Computed values

Crystal  Case  Theory  Remark  ΔG of adsorption at 200 °C and a pressure of 10 Pa, harmonic adsorbate model [eV]  ΔG of adsorption at 300 °C and a pressure of 10 Pa, harmonic adsorbate model [eV]  ΔG of adsorption at 400 °C and a pressure of 10 Pa, harmonic adsorbate model [eV]
1,3-cyclohexadiene/Pt(111) adsorption system  chd: 1,3-cyclohexadiene  RPBE//rev-vdW-DF2  the same calculation in rev-vdW-DF2 missed its lab check on binding energies  0.69  0.99  1.28
Ni(acac)2 adsorbed on Al-terminated NiAl(100)  acac: acetylacetonate  rev-vdW-DF2  this method missed its lab check on binding energies  -5.09  -4.73  -4.38
AlClI2 adsorbate on Al/Cu-terminated η2-CuAl(001) slab (axes b < c < a)  -  optB88-vdW//rev-vdW-DF2  the same calculation in rev-vdW-DF2 missed its lab check on binding energies  -1.17  -0.90  -0.64
CH2CHCHCH2* on Rh(100)  -  rev-vdW-DF2  this method missed its lab check on binding energies  -1.38  -1.10  -0.83